Simulation summary

Q: What does r²SCAN give for a neutral vacant selenium site (VSe) (site 2 of 2) in Mg1 Sc5 Se6 (No. 12) (36-atom cell)?
A: The electronic DOS in a window of about ±0.4 eV centered on the Fermi energy is 0.561 states/eV per atom.

Q: What does SG4 give for a neutral vacant nitrogen site (VN) in Al1 As1 N2 Ti4 (No. 187) (32-atom cell)?
A: The electronic DOS in a window of about ±0.4 eV centered on the Fermi energy is 0.547 states/eV per atom.

Q: What does r²SCAN give for Ir7 Zr1 (No. 225)?
A: The electronic DOS in a window of about ±0.4 eV centered on the Fermi energy is 0.692 states/eV per atom.

Q: What does r²SCAN give for a palladium atom occupying a cadmium lattice site (PdCd) in rock-salt CdO (1 in 16) (remark: doubtful: the average over energy may be far from the value at the Fermi level itself, and can even change the other way)?
A: The electronic DOS in a window of about ±0.4 eV centered on the Fermi energy is 0.181 states/eV per atom.

Task: estimate the SCAN+rVV10 result for ordered Ni2Ge0.5Si0.5 (No. 99).
Answer: electronic DOS in a window of about ±0.4 eV centered on the Fermi energy 0.294 states/eV per atom

Task: estimate the GGA-PBEsol result for a rhenium atom occupying a tungsten lattice site (ReW) (next to 4 Mo and 4 W) in Mo1 Nb1 W2 (No. 216) (1 in 16).
Answer: electronic DOS in a window of about ±0.4 eV centered on the Fermi energy 0.470 states/eV per atom

Task: estimate the HSE result for C3 Nb2 Zr2 (No. 166).
Answer: electronic DOS in a window of about ±0.4 eV centered on the Fermi energy 0.390 states/eV per atom

Task: estimate the HSE12s result for Mg9CdAu6 (P-6) (close pair).
Answer: electronic DOS in a window of about ±0.4 eV centered on the Fermi energy 0.291 states/eV per atom

Task: estimate the SCAN+rVV10 result for a silicon atom occupying a carbon lattice site (SiC) (site 1 of 2) in C4 N1 O3 Ti8 (No. 166) (6.25% Si).
Answer: electronic DOS in a window of about ±0.4 eV centered on the Fermi energy 0.377 states/eV per atom

Q: What does r²SCAN+rVV10 give for gamma-MoC (P-6m2)?
A: The electronic DOS in a window of about ±0.4 eV centered on the Fermi energy is 0.207 states/eV per atom.

Q: What does r²SCAN give for a neutral vacant copper site (VCu) in Al4 Cu1 Ru1 W2 (No. 25) (32-atom cell)?
A: The electronic DOS in a window of about ±0.4 eV centered on the Fermi energy is 0.504 states/eV per atom.

Task: estimate the HSE result for a neutral nickel-on-tantalum antisite defect (NiTa) (site 2 of 2) in Ni1 S6 Ta3 (No. 182) (40-atom cell).
Answer: electronic DOS in a window of about ±0.4 eV centered on the Fermi energy 0.221 states/eV per atom, near-E_F spin polarization 4.44 %, net spin magnetization integrated over the cell 6.612 μ_B and maximum spin magnetic moment on a single atom 1.453 μ_B

Task: estimate the r²SCAN result for a neutral copper-on-ruthenium antisite defect (CuRu) (site 2 of 2) in Al6 Cu1 Ni3 Ru2 (No. 99) (48-atom cell).
Answer: electronic DOS in a window of about ±0.4 eV centered on the Fermi energy 0.348 states/eV per atom

Q: What does MGGAC give for a neutral Sn interstitial in TiTaSn4 (I4/mcm) (24-atom cell)?
A: The electronic DOS in a window of about ±0.4 eV centered on the Fermi energy is 0.475 states/eV per atom.

Task: estimate the HSE result for a neutral chromium-on-arsenic antisite defect (CrAs) (next to 3 Cr and 6 Ti) in As1 Cr1 Ti1 (No. 189) (27-atom cell).
Answer: electronic DOS in a window of about ±0.4 eV centered on the Fermi energy 0.273 states/eV per atom

Task: estimate the r²SCAN result for a neutral vacant palladium site (VPd) (site 5 of 5) in Bi1 Pd14 Zr1 (No. 123) (32-atom cell).
Answer: electronic DOS in a window of about ±0.4 eV centered on the Fermi energy 0.898 states/eV per atom

Task: estimate the HSE result for Ag1 Al3 Cu1 (No. 164).
Answer: electronic DOS in a window of about ±0.4 eV centered on the Fermi energy 0.242 states/eV per atom

Q: What does HISS give for Co5Al6 (C2/m)?
A: The electronic DOS in a window of about ±0.4 eV centered on the Fermi energy is 0.227 states/eV per atom.

Task: estimate the HSE result for Nb2 Pt1 Si2 (No. 127).
Answer: electronic DOS in a window of about ±0.4 eV centered on the Fermi energy 0.435 states/eV per atom

Task: estimate the HSE result for a zinc atom occupying a gallium lattice site (ZnGa) in Ca5 Ga2 In1 (No. 140) (25% Zn).
Answer: electronic DOS in a window of about ±0.4 eV centered on the Fermi energy 0.579 states/eV per atom

Q: What does r²SCAN give for a neutral Mn-on-Co antisite in V3Mn2Co (P4/mmm) (24-atom cell) (remark: doubtful)?
A: The electronic DOS in a window of about ±0.4 eV centered on the Fermi energy is 0.767 states/eV per atom, the near-E_F spin polarization is 0.71 %, the net spin magnetization integrated over the cell is 4.787 μ_B and the maximum spin magnetic moment on a single atom is 2.549 μ_B.

Q: What does optB88-vdW give for Cd1 Hg1 O1 Se1 (No. 29)?
A: The electronic DOS in a window of about ±0.4 eV centered on the Fermi energy is 0.249 states/eV per atom.

Task: estimate the LAK result for Au1 Ga2 K1 Te4 (No. 82).
Answer: electronic DOS in a window of about ±0.4 eV centered on the Fermi energy 0.218 states/eV per atom

Task: estimate the r²SCAN result for Zn4SnPbTe8 (Amm2).
Answer: electronic DOS in a window of about ±0.4 eV centered on the Fermi energy 0.184 states/eV per atom and excess enthalpy over a mechanical mixture of I-42m Zn2PbTe4 and I-42m Zn2SnTe4 0.997 meV per atom

Q: What does BEEF-vdW give for a bismuth atom occupying a tin lattice site (BiSn) (site 1 of 3) in Hg1 Se6 Sn5 (No. 12) (1 in 15)?
A: The electronic DOS in a window of about ±0.4 eV centered on the Fermi energy is 0.275 states/eV per atom.

Task: estimate the r²SCAN result for Sc substituting for Ti in TiTaCr4 (F-43m) (1 in 4).
Answer: electronic DOS in a window of about ±0.4 eV centered on the Fermi energy 0.588 states/eV per atom

Task: estimate the vdW-DF2 result for a neutral Ni vacancy (site 2 of 2) in CoNi2CuAl4 (P4mm) (32-atom cell).
Answer: electronic DOS in a window of about ±0.4 eV centered on the Fermi energy 0.366 states/eV per atom, near-E_F spin polarization 5.16 %, net spin magnetization integrated over the cell 1.852 μ_B and maximum spin magnetic moment on a single atom 0.489 μ_B

Task: estimate the MS-PBEl result for Ni7 Pd1 (No. 123).
Answer: electronic DOS in a window of about ±0.4 eV centered on the Fermi energy 1.143 states/eV per atom, near-E_F spin polarization -70.59 % and maximum spin magnetic moment on a single atom 0.810 μ_B

Task: estimate the BEEF-vdW result for a chromium atom occupying a titanium lattice site (CrTi) in Cu1 Mo1 Ti1 Zr1 (No. 216) (1 in 8).
Answer: electronic DOS in a window of about ±0.4 eV centered on the Fermi energy 0.810 states/eV per atom, near-E_F spin polarization 6.20 % and maximum spin magnetic moment on a single atom 2.337 μ_B

Task: estimate the BEEF-vdW result for a tin atom occupying an aluminum lattice site (SnAl) (next to 5 Al, 4 Ni, 4 Ru and 1 Ti) in Al2 Ni1 Ru2 Ti1 (No. 99) (1 in 8).
Answer: electronic DOS in a window of about ±0.4 eV centered on the Fermi energy 0.433 states/eV per atom

Q: What does HSE give for an aluminum atom occupying a boron lattice site (AlB) (site 2 of 3) in ω-WB2 (1 in 32)?
A: The electronic DOS in a window of about ±0.4 eV centered on the Fermi energy is 0.221 states/eV per atom.

Q: What does r²SCAN+SOC give for a gallium atom occupying an aluminum lattice site (Ga_Al) in Al1 V7 (No. 166) (1 in 4)?
A: The electronic DOS in a window of about ±0.4 eV centered on the Fermi energy is 1.240 states/eV per atom.